Simulation summary

intermetallic RuPtPdCu in F$\bar{4}$3m, no. 216 by HSE12s -> net spin moment 0.90 μB/atom
BaIrSiO6 in P312, +4.5% shear strain between [0001] and [11-20] by rev-vdW-DF2 -> net spin moment 0.17 μB/atom
Ta3Cr4 in I4/mmm, on the lattice of Ta3Nb4 by GGA-PBEsol -> net spin moment 0.10 μB/atom
intermetallic Co$_{3}$Ag$_{2}$Cu$_{2}$ in C2/m, no. 12 by HSE -> net spin moment 0.88 μB/atom